Simulation summary

When Pd<sub>5</sub>PtPb<sub>14</sub> in No. 107 is calculated with EAM (force field), the highest Γ-point phonon frequency of the simulation cell is 124.7 1/cm.

We ran PET-OMat-S (machine-learned potential) on ZrTiAg in No. 107 and found that its min. optical phonon freq. at Γ (imag. as negative) is 114.5 1/cm.

We ran DFT-PBEsol on CoNi<sub>2</sub>Pt<sub>2</sub>Pd in No. 119 and found that its net magnetization is 0.66 μ_B/atom.

When the (001) facet of YP<sub>5</sub> in No. 11 (film 15.5 angstroms in thickness) is calculated with r2SCAN+rVV10, the surface energy σ is 1.74 J/m^2.

When Sc4AsSe4 in I4/m is calculated with DFT-r2SCAN, the volume per atom is 22.5 Å3/atom.

We ran DFT-HSE06 on neutral v<sub>La</sub> (15-fold site) in La<sub>3</sub>Pt<sub>3</sub>Ge in No. 2 (28 atoms per supercell, pure elements as reference) (remark: doubtful: it includes the strain energy of another functional's geometry) and found that its defect formation enthalpy ΔH<sub>f</sub> is 3.80 eV.

We ran SOGGA on Bi substituting for Te (site 1 of 3) in In4SSe2Te3 in Cm (1 in 9) and found that its near-Fermi-level density of states (DOS, window half-width ≈ 0.4 eV) is 0.307 states/eV per atom.

When Ta<sub>4</sub>MoCr in No. 123 is calculated with r2SCAN+rVV10, the near-Fermi-level density of states (DOS, window half-width ≈ 0.4 eV) is 0.984 states/eV per atom.

When a (110)-oriented slab of TiRhAs (around 8 Å in thickness, indices relative to the ordered structure's axes, outermost As exchanged for P) is calculated with DFT-r2SCAN, the IP is 4.04 eV.

We ran DFT-HSE06 on the (10-11) facet of Rh<sub>2</sub>AgSn<sub>4</sub> in No. 166 (film 10.9 angstroms in thickness) and found that its E<sub>vac</sub> − E<sub>F</sub> is 4.35 eV.

When Sn<sub>Ni</sub> in Ba<sub>3</sub>NiO<sub>4</sub> in No. 167 (1 in every 4 substituted) is calculated with DFT-PBEsol, the cell spin magnetic moment is 6 μB and the highest spin magnetic moment among all atomic sites is 1.234 μB.

When Ni3Sn-type Ni<sub>3</sub>In is calculated with DFT (LDA), the near-Fermi-level density of states (DOS, window half-width ≈ 0.4 eV) is 1.234 states/eV per atom, the spin polarisation near the Fermi level is -15.53 % and the highest spin magnetic moment among all atomic sites is 0.154 μB.